When Li₂PbSe₂ (space group P3̄m1) is calculated with r2SCANh, the calculated band gap is 2.40 eV.
We ran MN12-SX on Mg₂LaNbO₆ (space group I4/m) and found that its calculated band gap is 2.80 eV.
We ran r²SCAN on In₇NP₆ (space group I4̄m2) and found that its calculated band gap is 0.57 eV.
When CoNiW₂Sb₄ (space group P3̄m1) is calculated with DFT-LDA, the calculated band gap is 0.00 eV.
When Tl₃OCl (space group C2/m) is calculated with HISS+SOC, the calculated band gap is 0.81 eV.
When Ti₂CuGe (space group P4/mmm) (+1% equibiaxial strain in (001)) is calculated with optB88-vdW, the calculated band gap is 0.00 eV.
We ran AM05 on Zn₅S₂SeTe₂ (space group Cm) (-1% equibiaxial strain in (001)) and found that its calculated band gap is 0.93 eV.
We ran GGA-PBEsol on Au₄Ag₂ZnCd (space group I4/mmm) (under uniaxial strain of +1% in the [110] direction) and found that its calculated band gap is 0.00 eV.
When KSrRhH₆ (space group F4̄3m) is calculated with r²SCAN, the calculated band gap is 3.36 eV.
When Cu2ZnIn2Se3S2 (space group Cm) is calculated with evGW0@r2SCAN, the calculated band gap is 0.59 eV.
When D022 NbNi₃ (under uniaxial strain of -0.5% in the [110] direction) is calculated with r2SCAN+SOC, the calculated band gap is 0.00 eV.
We ran HSE on BaZnO2 (space group P3121) and found that its calculated band gap is 3.94 eV.